Formula	Symmetry	Method	Remark	Result
Pnma NiSi(001) on 4H SiC(11-20)	-	r2SCAN+rVV10 with HSE06 band edges	this method failed a lab check: a barrier's change between two metals on one substrate	Schottky barrier to the conduction band 1.49 eV; Schottky barrier to the valence band 1.65 eV
NbN(100)/1L-SnO junction	-	r2SCAN+rVV10	the sheet didn't stay whole	rigid work of separation 1.28 J/m2; interlayer spacing at the contact 2.80 angstrom; contact work function 3.16 eV; vacuum level with the sheet relative to that without it 0.389 eV
Bi₂S₃(100) (Pnma)/Si(110) (Fd-3m) heterostructure, lattice match 4	-	r2SCAN+rVV10 with HSE06 band edges	-	valence-band edge of Bi₂S₃ above that of Si -1.31 eV; conduction-band edge of Bi₂S₃ above that of Si -0.804 eV
Nb₅Te₄(100) (I4/m)/CeO₂(110) (Fm-3m) interface	-	r2SCAN+rVV10	-	shortest interfacial contact distance 1.92 angstrom; interface dipole 0.820 eV
P-3m1 Ho2O2Se(0001) on I4/mmm Ca4As2O(001)	-	r2SCAN+rVV10 with HSE06 band edges	4f levels left out	valence-band edge of Ho₂O₂Se above that of Ca₄As₂O -0.904 eV; conduction-band edge of Ho₂O₂Se above that of Ca₄As₂O 0.199 eV
Ag(110) (Fm-3m)/Li₂AgSb(110) (F-43m) interface, lattice match 2	-	r2SCAN+rVV10	this method failed a lab check: work of separation	ideal work of separation 1.34 J/m2
CaGe₂O₅(10-1) (P-1)/GeSb₂Te₄(0001) (R-3m) heterostructure	-	r2SCAN+rVV10 with HSE06 band edges	-	valence-band edge of CaGe₂O₅ above that of GeSb₂Te₄ -2.97 eV; conduction-band edge of CaGe₂O₅ above that of GeSb₂Te₄ 1.47 eV
NbS₂/1L-WS₂ junction	-	r2SCAN+rVV10 with HSE06 band edges	this method failed a lab check: a barrier's change between two contacts, against spectra	Schottky barrier to the conduction band 1.97 eV; Schottky barrier to the valence band 0.0948 eV
tetragonal LaYN₂	No. 123	DFT-r2SCAN	-	theoretical density 6.33 g cm⁻³; E_hull (compound itself excluded from the hull) 101 meV per atom; E_coh 6.05 eV/atom; density of states at the Fermi level 0.02 per eV per atom
C2/m Nb2Se(001) on Fm-3m Cu(100), fit 2	-	r2SCAN+rVV10	-	ideal work of separation 1.64 J/m2; shortest interfacial contact distance 2.52 angstrom; V_CPD -0.893 eV
a-SiO₂ with an AuMo metal gate	-	DFT-r2SCAN	a learned potential made the glass	effective metal work function 4.25 eV; vacuum WF of the gate electrode with the dielectric removed 4.61 eV; unrelaxed work of adhesion 0.214 J/m2
Al0.1875Ga0.8125As/Al0.6875Ga0.3125As0.875P0.125 on GaAs(001)	-	HSE06 + spin-orbit coupling	-	conduction-band edge of Al₀.₆₈₇₅Ga₀.₃₁₂₅As₀.₈₇₅P₀.₁₂₅ above that of Al₀.₁₈₇₅Ga₀.₈₁₂₅As 0.0747 eV; valence-band edge of Al₀.₁₈₇₅Ga₀.₈₁₂₅As above that of Al₀.₆₈₇₅Ga₀.₃₁₂₅As₀.₈₇₅P₀.₁₂₅ 0.340 eV; calculated band gap E_g of Al₀.₁₈₇₅Ga₀.₈₁₂₅As 1.53 eV; calculated band gap E_g of Al₀.₆₈₇₅Ga₀.₃₁₂₅As₀.₈₇₅P₀.₁₂₅ 1.95 eV